{"compound": "the reaction acac* + H2O* → Hacac* + OH* on Ir(100)", "system": "Hacac: acetylacetone (enol), acac: acetylacetonate", "method": "harmonic transition-state theory on rev-vdW-DF2", "remark": "this method missed its lab check on barriers", "log10 of the forward rate coefficient in s⁻¹ per surface site at 200 °C, for unit coverages of the reactants": 6.0, "log10 of the forward rate coefficient in s⁻¹ per surface site at 300 °C, for unit coverages of the reactants": 6.8, "log10 of the forward rate coefficient in s⁻¹ per surface site at 400 °C, for unit coverages of the reactants": 7.4, "300 °C reverse rate constant per site at unit coverages, log10(k/s⁻¹)": 6.1}
{"compound": "the reaction CH3CH(CH3)OH* → CH3CH(CH2)OH* + H* on Ru(0001) precovered with 2.5 acac per nm²", "system": "1.59 nm² cell, acac: acetylacetonate", "method": "harmonic transition-state theory on r2SCAN+rVV10//rev-vdW-DF2", "remark": "the same calculation in rev-vdW-DF2 missed its lab check on clean surfaces' barriers; may be too fast, as any rise to the separated fragments isn't counted", "log10 of the forward rate constant in s⁻¹ at 200 °C": 5.4, "log10 of the forward rate constant in s⁻¹ at 300 °C": 6.7, "log10 of the forward rate constant in s⁻¹ at 400 °C": 7.6}
{"compound": "reaction Rh(acac)(cod)* → Rh(cyclo[CCH2CH2CHCHCH2CH2CH])(acac)* + H* on Rh(100)", "system": "acac: acetylacetonate, cod: 1,5-cyclooctadiene", "method": "harmonic transition-state theory on r2SCAN+rVV10//rev-vdW-DF2", "remark": "the same calculation in rev-vdW-DF2 missed its lab check on barriers", "log10 of the forward rate constant in s⁻¹ at 200 °C": 13.0, "log10 of the forward rate constant in s⁻¹ at 300 °C": 12.9, "log10 of the forward rate constant in s⁻¹ at 400 °C": 12.9, "300 °C reverse rate constant per site at unit coverages, log10(k/s⁻¹)": 4.9, "log10 of the reactive sticking probability at 300 °C": 0.0}
{"compound": "*HCOOH → *CHOH + *O on C₆H₆*-precovered Mo(321), 1.2 C₆H₆* nm⁻²", "system": "supercell area of 1.67 nm²", "method": "harmonic transition-state theory on RPBE//rev-vdW-DF2", "log10 of the forward rate constant in s⁻¹ at 200 °C": 2.5, "log10 of the forward rate constant in s⁻¹ at 300 °C": 4.3, "log10 of the forward rate constant in s⁻¹ at 400 °C": 5.6, "300 °C reverse rate constant per site at unit coverages, log10(k/s⁻¹)": -5.8}